First-principles data

At the r²SCAN level, Sn$_{3}$Ge$_{3}$S$_{2}$Se$_{2}$Te$_{2}$ (space group Pmn2$_{1}$, orthorhombic) (2 + 2 superlattice) shows a ΔE$_{f}$ of -0.2 eV atom⁻¹. At the r²SCAN level, Y$_{2}$ZnMg (space group P4/mmm, tetragonal) shows a density of states within about 0.4 eV of the Fermi energy of 0.841 states/eV per atom. At the HSE level, SrLiIn2Sn (space group I4mm) shows a V/N of 27 A^3/atom. According to HISS, Ta$_{2}$Pd$_{5}$Ir$_{5}$ (space group P2/c, monoclinic) (2 + 2 superlattice) has a density of states within about 0.4 eV of the Fermi energy of 0.460 states/eV per atom.